First-principles data

C15 Laves phase V2Ta, +1.6% biaxial strain in the (111) plane by DFT-r2SCAN => lattice parameter a 7.125 Å, crystal density 10.40 g/cm^3, mean distance to the closest neighbouring atom 2.625 Å, minimum distance from Ta to its nearest neighbors 2.903 Å, longest Ta bond length in the first coordination shell 3.109 Å, strain perpendicular to the (111) plane -2.238 %; vs observed: unstrained V2Ta (MgCu2 type, Fd-3m): a = 7.16 Å (neutron diffraction)